First-principles data

Compound	Symmetry	System	Method	Substitution energy [eV]
BaPdZn<sub>2</sub>	R3m	Hg dopant on a Zn site (site 2 of 2), on 1 of 16 sublattice sites	HSE	-0.1